We ran PET-OMat-S (machine-learned potential) on a neutral missing Se atom (site 2 of 4) in a sheet of ReNb3Se8 (36-atom cell, chemical potentials of the pure elements) and found that its formation energy E_f is 2.48 eV.